With r²SCAN-D4//ωB97X-D3(BJ), we obtain for the gas-phase negative-ion formation process GeBr + e⁻ → Br⁻ + Ge (remark: not checked against measurements; an atom's spin-orbit lowering may be too small) a thermochemical reaction threshold ΔE(0 K) of 0.33 eV.